Crystal & Symmetry & Theory & Cell volume per atom [Å³/atom] \\
\hline
Hg₂Zn₃S₂Te₃ & Imm2, orthorhombic & PET-MAD-S 1.6 (machine-learned potential) & 27.3 \\